{"formula": "(100) orthorhombic tungsten chromium boride W₃CrB₄ surface", "sg": "Imm2", "case": "slab thickness = 7.7 Å", "xc": "DFT-PBEsol", "workfunction [eV]": 4.74}
{"formula": "monoclinic W₂NbS₄Te₂", "sg": "Cm", "xc": "r2SCAN+rVV10", "DOS near E_F (about ±0.2 eV) [states/eV per atom]": 0.348}
{"formula": "SrCaCu2P2", "sg": "P-3m1", "case": "(11-20) surface, 4.0 Å film", "xc": "N12", "remark": "doubtful: it includes the strain energy of another functional's geometry", "γ_surf [J m⁻²]": 0.94}
{"formula": "Fr2TlRhF6", "sg": "Fm-3m", "case": "(110) surface, 13.1 Å film", "xc": "DFT-PBEsol", "γ_surf [J m⁻²]": 0.26}
{"formula": "(010) monoclinic Ca-Mg-Zn compound CaMg₃Zn surface", "sg": "P2₁/m", "case": "slab thickness = 8.5 Å", "xc": "PET-MAD-S 1.6 (machine-learned potential)", "γ_surf [J m⁻²]": 0.80}
{"formula": "(010) monoclinic Ni₂Sr₂As₂N surface", "sg": "C2/m", "case": "slab thickness = 5.9 Å", "xc": "DFT-PBEsol", "γ_surf [J m⁻²]": 1.10}
{"formula": "VO", "sg": "R-3m", "xc": "DFT (r2SCAN)", "a [Å]": 2.645, "cell parameter along the c axis [Å]": 8.624, "theoretical density [g/cm3]": 6.383, "average nearest-neighbor distance [Å]": 2.097, "smallest interatomic separation [Å]": 2.097, "expt.": "VO (Fm-3m): density = 5.758 g/cm³"}
{"formula": "tetragonal Ba-Mg-Sn compound BaMg₆Sn₂", "sg": "P4/mmm", "xc": "hybrid DFT (HSE06)", "DOS near E_F (about ±0.4 eV) [states/eV per atom]": 0.269}
{"formula": "trigonal Y-Sc-Pd compound YScPd", "sg": "P31m", "case": "point defect V_{Sc} (q = 0), 27-atom simulation cell, with respect to the elemental phases", "xc": "DFT (r2SCAN)", "defect formation energy [eV]": 1.67}
{"formula": "triclinic Na₂H₂Ni₃P₂O₁₀", "sg": "P-1", "case": "point defect As_{O} (site 3 of 4), sublattice concentration 1/20", "xc": "DFT (r2SCAN)", "net spin magnetisation per cell [Bohr magnetons]": 11, "maximum spin magnetic moment on a single atom [Bohr magnetons]": 1.696}
{"formula": "tetragonal sodium magnesium antimonide NaMgSb", "sg": "P4/nmm", "case": "point defect Si_{Sb}, sublattice concentration 1/16", "xc": "N12", "substitution energy E_sub [eV]": 1.71}
{"formula": "(11-20) trigonal ytterbium aluminum silicide YbAl₂Si₂ surface", "sg": "P-3m1", "case": "slab thickness = 4.1 Å", "xc": "HISS+SOC", "calculated direct band gap [eV]": 1.182}
{"formula": "Ag2HgI4", "sg": "I-42m", "case": "(101) surface, 22.6 Å film", "xc": "GAM", "electron affinity (EA) [eV]": 4.27}
{"formula": "tetragonal Mg-Hf-Pt compound MgHfPt₁₄", "sg": "P4/mmm", "case": "point defect Hf_{Pt} (q = 0) (site 1 of 5), 32-atom simulation cell, with respect to the elemental phases", "xc": "DFT-PBEsol", "defect formation energy [eV]": -4.04}
{"formula": "monoclinic indium zirconium titanium fluoride In₂ZrTiF₁₀", "sg": "Cm", "xc": "OFR2", "remark": "doubtful: it includes the strain energy of another functional's geometry", "formation energy from the elements [eV/atom]": -2.98}
{"formula": "(11-20) trigonal CuNb₂CS₂ surface", "sg": "P3m1", "case": "slab thickness = 5.0 Å", "xc": "DFT (LDA)", "DOS near E_F (about ±0.2 eV) [states/eV per atom]": 0.274}
{"formula": "hexagonal zirconium nickel germanide ZrNi₃Ge₂", "sg": "P6₃/mmc", "case": "point defect V_{Zr} (q = 0), 36-atom simulation cell, with respect to the elemental phases", "xc": "DFT (LDA)", "remark": "doubtful: it includes the strain energy of another functional's geometry", "defect formation energy [eV]": 3.80}
{"formula": "tetragonal zirconium aluminum silicide ZrAl₂Si", "sg": "I4/mmm", "xc": "DFT (r2SCAN)", "DOS near E_F (about ±0.2 eV) [states/eV per atom]": 0.390, "avg. Fermi velocity v_F [10⁵ m/s]": 5.508}
{"formula": "(100) tetragonal BaLi₂SiTe₄ surface", "sg": "I-42m", "case": "slab thickness = 3.7 Å", "xc": "DFT (r2SCAN)", "γ_surf [J m⁻²]": 0.33}
{"formula": "fluorite-type PtAl2", "sg": "Fm-3m", "case": "Mn substituting for Pt, 1 in 8", "xc": "HSE12s", "DOS near E_F (about ±0.4 eV) [states/eV per atom]": 0.364, "spin polarisation of the electronic states near the Fermi level [%]": -8.43, "net spin magnetisation per cell [Bohr magnetons]": 4.624, "maximum spin magnetic moment on a single atom [Bohr magnetons]": 4.564}
{"formula": "BaTeI", "sg": "Immm", "case": "(010) surface, 13.0 Å film", "xc": "DFT-PBEsol", "calculated direct band gap [eV]": 1.253}
{"formula": "monoclinic MoWSiGe₃", "sg": "Cm", "case": "point defect V_{W} (q = 0), 36 atoms/cell", "xc": "r2SCAN+SOC", "DOS near E_F (about ±0.4 eV) [states/eV per atom]": 0.171}
{"formula": "(11-20) rhombohedral cesium thallium oxide CsTlO₂ surface", "sg": "R-3m", "case": "slab thickness = 5.3 Å", "xc": "DFT-PBEsol", "calculated energy gap [eV]": 1.52}
{"formula": "tetragonal indium gallium aluminum nitride InGaAl₂N₄", "sg": "P-42c", "case": "point defect V_{Ga} (q = 0), 32 atoms/cell", "xc": "r2SCAN+rVV10", "calculated max. energy gap near E_F [eV]": 1.318, "calculated HOMO-LUMO energy gap ΔE_HL [eV]": 0.000}
{"formula": "Rb2Li4SbBi", "sg": "Pmm2", "xc": "hybrid DFT (HSE06)", "calculated max. energy gap near E_F [eV]": 1.094, "calculated HOMO-LUMO energy gap ΔE_HL [eV]": 1.094}
{"formula": "Ca2Ir2InSn3", "sg": "Cm", "xc": "DFT-PBEsol", "bulk modulus B_0 [GPa]": 86}
{"formula": "AuAl", "sg": "P4/nmm", "case": "(101) surface, 8.8 Å film", "xc": "DFT (LDA)", "remark": "doubtful: it includes the strain energy of another functional's geometry", "γ_surf [J m⁻²]": 1.35}
{"formula": "francium chromium selenide FrCrSe₂", "case": "(11-20) thin film, ~8 Å thick, indexed on the ordered crystal's axes, outermost Fr replaced by Cs", "xc": "hybrid DFT (HSE06)", "calculated energy gap [eV]": 1.17}
{"formula": "(11-20) hexagonal GaTi₄C₂Se surface", "sg": "P-6m2", "case": "slab thickness = 7.8 Å", "xc": "r2SCAN+D3(BJ)-ATM", "γ_surf [J m⁻²]": 2.39}
{"formula": "ZrNi2Si2", "sg": "P4/nmm", "xc": "PET-OMat-S (machine-learned potential)", "remark": "without LO-TO splitting", "maximum zone-center phonon frequency (no LO-TO splitting) [cm⁻¹]": 435}
{"formula": "(11-20) rhombohedral Y-Ni-Zn-Sn compound YNi₄ZnSn₂ surface", "sg": "R-3m", "case": "slab thickness = 6.3 Å", "xc": "DFT (r2SCAN)", "remark": "doubtful", "DOS near E_F (about ±0.2 eV) [states/eV per atom]": 0.570}
{"formula": "(100) tetragonal Mg-Y-Ga compound MgY₂Ga₂ surface", "sg": "P4/mbm", "case": "slab thickness = 7.3 Å", "xc": "DFT (r2SCAN)", "workfunction [eV]": 3.23}